Computed values

[LAK] BaNiBr6 (space group #166): calculated energy band gap = 0.00 eV
[TPSS] BeCd5Te6 (space group #156), -2.4% isotropic strain within the (11-20) plane: calculated energy band gap = 1.11 eV
[M06-2X] ordered Ba0.5Sr0.5TiSn2O6 (space group #107), -2% isotropic strain within the (001) plane: calculated energy band gap = 5.25 eV
[DFT (LDA)] B2 plutonium monosulfide: calculated energy band gap = 0.00 eV; vs measured: PuS (Fm-3m): band gap = 0.24 eV
[DFT-PBEsol] NiBi2O6 (space group P42/mnm), spins ferromagnetic: calculated energy band gap = 0.00 eV
[DD-PBE0] HfTeHI (space group R3m), +4.5% shear strain between [1-100] and [0001]: calculated energy band gap = 1.96 eV
[hybrid DFT (HSE06)] ordered Hf0.2Zr0.8SeTe (space group #156), +3% uniaxial deformation along [1-100], cell otherwise fixed: calculated energy band gap = 0.00 eV
[DD-r²SCANH] KBaP (space group #216), +2.4% (110) biaxial strain, out-of-plane dimension fixed: calculated energy band gap = 2.07 eV
[rVV10] C18H12N2O2 (space group C2), at 6 GPa: calculated energy band gap = 2.48 eV
[DFT (LDA)] W2CoAl3 (space group R-3m), +3% biaxial strain in the (0001) plane, other dimensions held: calculated energy band gap = 0.00 eV
[WC] Sr2HfPtO6 (space group C2/m), at 10 GPa: calculated energy band gap = 1.89 eV
[DD-r²SCANH] rock-salt strontia, +1% isotropic strain within the (110) plane: calculated energy band gap = 5.85 eV; vs measured: unstrained SrO (Fm-3m): band gap = 5.8 eV
[LAK] Zn2P2O7 (space group P21/c): calculated energy band gap = 4.79 eV
[HSE06+D3] C10H4O2Se4 (space group #2), same cell size and shape as C10H4O2S4: calculated energy band gap = 1.27 eV
[r²SCAN+D3(BJ)] ordered TiS1.5Te0.25Se0.25 (space group #1), same cell size and shape as Mo4S6TeSe: calculated energy band gap = 0.00 eV
[HSE12s] SnSiO4 (space group R3m) (remark: doubtful: the cells may differ in a second way, such as a distortion that only some of them made, so their differences needn't come from the stated change): calculated energy band gap = 5.01 eV
[B3PW91] C7H7NO3Te (space group #2): calculated energy band gap = 2.99 eV
[rev-vdW-DF2] Tl2O (thallous oxide) (space group #166), +1.5% uniaxial deformation along [11-20], cell otherwise fixed: calculated energy band gap = 0.48 eV
[DFT-PBEsol] OsGa2 (space group #70): calculated energy band gap = 0.69 eV
[LDA (VWN)] Ti3Ru4 (space group I4/mmm): calculated energy band gap = 0.00 eV
[hybrid DFT (HSE06)] Ca4ZnCu5Ga2 (space group Amm2): calculated energy band gap = 0.00 eV
[HISS+SOC] ordered Cd0.75Hg0.25S0.5Te0.5 (space group #160): calculated energy band gap = 0.49 eV
[M06-SX] LiScTe2 (space group #51): calculated energy band gap = 0.19 eV
[hybrid DFT (HSE06)] SrSiF6 (strontium fluorosilicate) (space group #148), same cell size and shape as SrGeF6 (remark: doubtful): calculated energy band gap = 9.20 eV
[hybrid DFT (HSE06)] Zr2CoRuSi2 (space group #12): calculated energy band gap = 0.00 eV
[DFT (r2SCAN)] LaYAl2O6 (space group #155): calculated energy band gap = 5.07 eV
[DFT-PBEsol] Rb2Ag2HfTe4 (space group #12): calculated energy band gap = 0.00 eV
[evGW0@r²SCAN] C4HN5 (space group #14), uniaxially strained by +0.5% along [100]: calculated energy band gap = 7.21 eV
[DFT-PBEsol] BaRu2AsP (space group #107): calculated energy band gap = 0.00 eV
[SCAN] ReMo2S3Se3 (space group #156): calculated energy band gap = 0.00 eV
[HSE06+D3] C2H6N10O2 (space group P-1), -1% biaxial strain in the (001) plane: calculated energy band gap = 4.68 eV
[hybrid DFT (HSE06)] ordered In0.5Ga0.5S0.5Te0.5 (space group #46): calculated energy band gap = 0.86 eV